Calculated properties

* initially clean monoclinic HfO₂(1̄11) with 0.8 HF per nm² adsorbed, reaction HF(g) → HF(surface, split or whole), 1.31 nm² cell: HSE06//r2SCAN+rVV10 (remark: not checked against measurements; a rebuilt layer, which a real surface needn't reach) coverage-averaged reaction energy, 0 → this coverage -1.87 eV
* initially clean Cu(111) after adsorption of 18.2 S atoms per nm², reaction H2S(g) → S(surface) + H2(g), 0.66 nm² cell: rev-vdW-DF2//r2SCAN+rVV10 (remark: r2SCAN+rVV10 missed its lab check; a rebuilt layer, which a real surface needn't reach) coverage-averaged reaction energy, 0 → this coverage -0.60 eV
* silicon (110), monolayer hydrogen-terminated (one H per top Si atom), after 7.2 H per nm² are replaced by chlorine, reaction H(surface) + HCl(g) → Cl(surface) + H2(g), 1.25 nm² cell: HSE06//r2SCAN+rVV10 (remark: r2SCAN+rVV10 missed its lab check on metals) coverage-averaged reaction energy, 0 → this coverage -0.47 eV, average reaction energy from 4.8 per nm² to this coverage -0.27 eV
* initially bare Al(110), after adsorbing 17.8 O per nm², reaction 1/2 O2(g) → O(surface), 0.90 nm² cell: r2SCAN+rVV10 (remark: this method missed its lab check; a rebuilt layer, which a real surface needn't reach) coverage-averaged reaction energy, 0 → this coverage -5.03 eV, average reaction energy from 13.3 per nm² to this coverage -5.34 eV
* initially pristine (101̄0) surface of β-Si₃N₄ in which 1.5 nitrogen atoms per nm² have each been exchanged for 3 F, reaction N(surface) + 3/2 F2(g) → 3 F(surface) + 1/2 N2(g), 1.32 nm² cell: HSE06//r2SCAN+rVV10 (remark: not checked against measurements; a rebuilt layer, which a real surface needn't reach) coverage-averaged reaction energy, 0 → this coverage -15.15 eV
* initially bare α-Al2O3(0001), after adsorbing 0.7 HCl per nm², reaction HCl(g) → HCl(surface, split or whole), 1.37 nm² cell: RPBE//r2SCAN+rVV10 (remark: not checked against measurements) coverage-averaged reaction energy, 0 → this coverage -1.81 eV
* initially clean Mo(110) after adsorption of 28.6 F atoms per nm², reaction 1/2 F2(g) → F(surface), 0.84 nm² cell: RPBE//r2SCAN+rVV10 (remark: r2SCAN+rVV10 missed its lab check; a rebuilt layer, which a real surface needn't reach) coverage-averaged reaction energy, 0 → this coverage -3.07 eV, average reaction energy from 21.5 per nm² to this coverage -2.59 eV